At the HSEsol level, the (010) surface plane of lithium aluminum diselenide (LiAlSe₂) [Pna2₁] (4.1 Å film) shows an electron affinity of 2.98 eV.
According to PBEsol, a neutral In-on-Sc antisite defect (In_Sc) (site 1 of 4) in ordered Sc₀.₈₇₅In₀.₁₂₅N [Pmmm] (32-atom cell, from the pure elements) has a formation energy of 4.80 eV.
At the SevenNet-l3i5 (machine-learned potential) level, a neutral H interstitial (Hᵢ) in ordered Hf₀.₅Zr₁.₅N [Cmmm] (24-atom cell, from the pure elements) shows a formation energy of -0.46 eV.
According to vdW-DF-cx, a neutral O vacancy (next to 4 Zn) in CdZn3SnO6 [R3m] (33-atom cell, from the pure elements) (remark: doubtful: it includes the strain energy of another functional's geometry) has a formation energy of 2.63 eV.
At the PBEsol level, Mo₂Sb₃ [C2/m] (remark: without LO-TO splitting) shows a highest zone-center phonon frequency of 265 cm⁻¹.
According to PBEsol, a neutral S-on-Br antisite defect (S_Br) in a sheet of ZrS₂Br₂ (30-atom cell) has a net spin moment of the cell of 1 μB and a largest spin moment on one atom of 0.145 μB.
At the HSE06 level, Rh at the Co position (Rh_Co) (site 1 of 2) in Zn₆Co₆Mg [C2/m] (1 in 12) (remark: doubtful: it includes the strain energy of another functional's geometry) shows a substitution energy of -0.83 eV.
At the r²SCAN+rVV10 level, ordered Sn₀.₅Ge₀.₅Te [R3m] shows a formation energy of -0.11 eV per atom.
According to PET-OMat-S (machine-learned potential), Ag₂Co₃Rh [P1] has a volume of 13.9 Å³ per atom.
According to HISS, the (101) surface plane of Sn₄AuIr [P4/mmm] (15.0 Å film) (remark: doubtful: it includes the strain energy of another functional's geometry) has a surface energy of 0.61 J/m².
At the PBEsol level, the (11-20) surface of Nb2SC MAX phase [P63/mmc] (4.9 Å film) shows a surface energy of 2.10 J/m².
According to PET-MAD-S 1.6 (machine-learned potential), ordered Ti₂PtSi₁.₅Ge₀.₅ [Amm2] has a volume of 15.0 Å³ per atom.